Simulation summary

tetragonal FePd14Al [P4/mmm] by r2SCAN -> bare plasma frequency ωpl 4.67 eV, rms Fermi velocity ⟨v_F²⟩^(1/2) 3.52 ×10⁵ m/s, product of electrical resistivity ρ and carrier mean free path λ 9.93 ×10⁻¹⁶ Ω m², minimum plasma frequency 4.29 eV, maximum plasma frequency 4.85 eV, ρ × λ (best axis) 9.51 ×10⁻¹⁶ Ω m²
orthorhombic Pd4PtSn [Cmmm] by r2SCAN -> bare plasma frequency ωpl 4.46 eV, rms Fermi velocity ⟨v_F²⟩^(1/2) 4.69 ×10⁵ m/s, product of electrical resistivity ρ and carrier mean free path λ 12.5 ×10⁻¹⁶ Ω m², minimum plasma frequency 3.26 eV, maximum plasma frequency 5.24 eV, ρ × λ (best axis) 8.98 ×10⁻¹⁶ Ω m²
tetragonal Ti2PdIn [P4/mmm] by r2SCAN -> bare plasma frequency ωpl 4.21 eV, rms Fermi velocity ⟨v_F²⟩^(1/2) 4.23 ×10⁵ m/s, product of electrical resistivity ρ and carrier mean free path λ 12.6 ×10⁻¹⁶ Ω m², minimum plasma frequency 3.63 eV, maximum plasma frequency 4.47 eV, ρ × λ (best axis) 10.9 ×10⁻¹⁶ Ω m²
Pd4Cu3Bi [P4/mmm] by r2SCAN -> bare plasma frequency ωpl 4.42 eV, rms Fermi velocity ⟨v_F²⟩^(1/2) 5.74 ×10⁵ m/s, product of electrical resistivity ρ and carrier mean free path λ 16.2 ×10⁻¹⁶ Ω m², minimum plasma frequency 4.08 eV, maximum plasma frequency 5.03 eV, ρ × λ (best axis) 13.6 ×10⁻¹⁶ Ω m²
hexagonal Zr6PdSn2 [P-62m] by r2SCAN -> bare plasma frequency ωpl 3.65 eV, rms Fermi velocity ⟨v_F²⟩^(1/2) 3.87 ×10⁵ m/s, product of electrical resistivity ρ and carrier mean free path λ 14.6 ×10⁻¹⁶ Ω m², minimum plasma frequency 2.09 eV, maximum plasma frequency 5.59 eV, ρ × λ (best axis) 6.45 ×10⁻¹⁶ Ω m²
BaIn3Sn [Cmcm] by r2SCAN -> bare plasma frequency ωpl 4.40 eV, rms Fermi velocity ⟨v_F²⟩^(1/2) 8.84 ×10⁵ m/s, product of electrical resistivity ρ and carrier mean free path λ 24.9 ×10⁻¹⁶ Ω m², minimum plasma frequency 1.97 eV, maximum plasma frequency 5.34 eV, ρ × λ (best axis) 17.8 ×10⁻¹⁶ Ω m²
tetragonal CaPtBi2 [P4/nmm] by r2SCAN+rVV10 -> bare plasma frequency ωpl 5.02 eV, rms Fermi velocity ⟨v_F²⟩^(1/2) 7.47 ×10⁵ m/s, product of electrical resistivity ρ and carrier mean free path λ 16.5 ×10⁻¹⁶ Ω m², minimum plasma frequency 2.38 eV, maximum plasma frequency 5.91 eV, ρ × λ (best axis) 12.3 ×10⁻¹⁶ Ω m²
tetragonal Zn8Si [I4/mmm] by r2SCAN -> bare plasma frequency ωpl 10.03 eV, rms Fermi velocity ⟨v_F²⟩^(1/2) 14.4 ×10⁵ m/s, product of electrical resistivity ρ and carrier mean free path λ 7.29 ×10⁻¹⁶ Ω m², minimum plasma frequency 9.80 eV, maximum plasma frequency 10.47 eV, ρ × λ (best axis) 6.58 ×10⁻¹⁶ Ω m²
Zr2Ti5Co2Ni [P4/mbm] by r2SCAN -> bare plasma frequency ωpl 2.38 eV, rms Fermi velocity ⟨v_F²⟩^(1/2) 1.88 ×10⁵ m/s, product of electrical resistivity ρ and carrier mean free path λ 18.3 ×10⁻¹⁶ Ω m², minimum plasma frequency 1.95 eV, maximum plasma frequency 3.06 eV, ρ × λ (best axis) 11.9 ×10⁻¹⁶ Ω m²
hexagonal TmZnGa [P63/mmc] by r2SCAN -> bare plasma frequency ωpl 4.11 eV, rms Fermi velocity ⟨v_F²⟩^(1/2) 5.90 ×10⁵ m/s, product of electrical resistivity ρ and carrier mean free path λ 19.3 ×10⁻¹⁶ Ω m², minimum plasma frequency 2.68 eV, maximum plasma frequency 4.67 eV, ρ × λ (best axis) 16.0 ×10⁻¹⁶ Ω m²
rhombohedral CaCu2Si [R3m] by r2SCAN -> bare plasma frequency ωpl 4.84 eV, rms Fermi velocity ⟨v_F²⟩^(1/2) 6.26 ×10⁵ m/s, product of electrical resistivity ρ and carrier mean free path λ 14.6 ×10⁻¹⁶ Ω m², minimum plasma frequency 2.69 eV, maximum plasma frequency 5.62 eV, ρ × λ (best axis) 11.4 ×10⁻¹⁶ Ω m²
orthorhombic Ba3Cu3Ga8 [Immm] by r2SCAN -> bare plasma frequency ωpl 3.14 eV, rms Fermi velocity ⟨v_F²⟩^(1/2) 5.76 ×10⁵ m/s, product of electrical resistivity ρ and carrier mean free path λ 29.9 ×10⁻¹⁶ Ω m², minimum plasma frequency 2.95 eV, maximum plasma frequency 3.28 eV, ρ × λ (best axis) 27.2 ×10⁻¹⁶ Ω m²
cubic Sr2NiRuO6 [Fm-3m] by r2SCAN+U -> bare plasma frequency ωpl 1.77 eV, rms Fermi velocity ⟨v_F²⟩^(1/2) 1.89 ×10⁵ m/s, product of electrical resistivity ρ and carrier mean free path λ 30.4 ×10⁻¹⁶ Ω m², current spin polarization 100 %
cubic Mn22NiC6 [Fm-3m] by r2SCAN -> bare plasma frequency ωpl 0.83 eV, rms Fermi velocity ⟨v_F²⟩^(1/2) 0.78 ×10⁵ m/s, product of electrical resistivity ρ and carrier mean free path λ 61.1 ×10⁻¹⁶ Ω m²
In7Sn5 [Pmm2] by r2SCAN -> bare plasma frequency ωpl 7.55 eV, rms Fermi velocity ⟨v_F²⟩^(1/2) 11.2 ×10⁵ m/s, product of electrical resistivity ρ and carrier mean free path λ 10.3 ×10⁻¹⁶ Ω m², minimum plasma frequency 7.20 eV, maximum plasma frequency 7.76 eV, ρ × λ (best axis) 9.68 ×10⁻¹⁶ Ω m²
rhombohedral Ti2PtN [R-3m] by r2SCAN -> bare plasma frequency ωpl 4.36 eV, rms Fermi velocity ⟨v_F²⟩^(1/2) 4.17 ×10⁵ m/s, product of electrical resistivity ρ and carrier mean free path λ 11.7 ×10⁻¹⁶ Ω m², minimum plasma frequency 2.25 eV, maximum plasma frequency 5.09 eV, ρ × λ (best axis) 8.68 ×10⁻¹⁶ Ω m²
monoclinic LaMg3Ge2 [C2/m] by r2SCAN -> bare plasma frequency ωpl 2.86 eV, rms Fermi velocity ⟨v_F²⟩^(1/2) 4.20 ×10⁵ m/s, product of electrical resistivity ρ and carrier mean free path λ 27.8 ×10⁻¹⁶ Ω m², minimum plasma frequency 2.43 eV, maximum plasma frequency 3.29 eV, ρ × λ (best axis) 21.6 ×10⁻¹⁶ Ω m²
rhombohedral Y3Pd8Au [R3m] by r2SCAN -> bare plasma frequency ωpl 3.14 eV, rms Fermi velocity ⟨v_F²⟩^(1/2) 3.68 ×10⁵ m/s, product of electrical resistivity ρ and carrier mean free path λ 19.3 ×10⁻¹⁶ Ω m², minimum plasma frequency 2.83 eV, maximum plasma frequency 3.29 eV, ρ × λ (best axis) 18.0 ×10⁻¹⁶ Ω m²
La2Pd4ZnGa3 [P-4m2] by r2SCAN -> bare plasma frequency ωpl 4.15 eV, rms Fermi velocity ⟨v_F²⟩^(1/2) 4.36 ×10⁵ m/s, product of electrical resistivity ρ and carrier mean free path λ 13.7 ×10⁻¹⁶ Ω m², minimum plasma frequency 2.99 eV, maximum plasma frequency 4.62 eV, ρ × λ (best axis) 10.7 ×10⁻¹⁶ Ω m²
tetragonal La2YScO [P4/mmm] by r2SCAN+rVV10 -> bare plasma frequency ωpl 3.84 eV, rms Fermi velocity ⟨v_F²⟩^(1/2) 4.50 ×10⁵ m/s, product of electrical resistivity ρ and carrier mean free path λ 15.8 ×10⁻¹⁶ Ω m², minimum plasma frequency 3.64 eV, maximum plasma frequency 4.20 eV, ρ × λ (best axis) 14.8 ×10⁻¹⁶ Ω m²
Mg2AgAuAs2 [Pm] by r2SCAN -> bare plasma frequency ωpl 0.98 eV, rms Fermi velocity ⟨v_F²⟩^(1/2) 3.67 ×10⁵ m/s, product of electrical resistivity ρ and carrier mean free path λ 203 ×10⁻¹⁶ Ω m², minimum plasma frequency 0.91 eV, maximum plasma frequency 1.03 eV, ρ × λ (best axis) 182 ×10⁻¹⁶ Ω m²
Zr3TiAs2 [Immm] by r2SCAN -> bare plasma frequency ωpl 2.41 eV, rms Fermi velocity ⟨v_F²⟩^(1/2) 3.35 ×10⁵ m/s, product of electrical resistivity ρ and carrier mean free path λ 32.3 ×10⁻¹⁶ Ω m², minimum plasma frequency 1.97 eV, maximum plasma frequency 2.71 eV, ρ × λ (best axis) 25.0 ×10⁻¹⁶ Ω m²
Zr2PdZn [P4/mmm] by r2SCAN -> bare plasma frequency ωpl 4.38 eV, rms Fermi velocity ⟨v_F²⟩^(1/2) 4.17 ×10⁵ m/s, product of electrical resistivity ρ and carrier mean free path λ 11.3 ×10⁻¹⁶ Ω m², minimum plasma frequency 4.19 eV, maximum plasma frequency 4.75 eV, ρ × λ (best axis) 9.24 ×10⁻¹⁶ Ω m²
Y2NiGa7 [P4mm] by r2SCAN -> bare plasma frequency ωpl 3.33 eV, rms Fermi velocity ⟨v_F²⟩^(1/2) 5.76 ×10⁵ m/s, product of electrical resistivity ρ and carrier mean free path λ 29.8 ×10⁻¹⁶ Ω m², minimum plasma frequency 2.22 eV, maximum plasma frequency 3.76 eV, ρ × λ (best axis) 25.3 ×10⁻¹⁶ Ω m²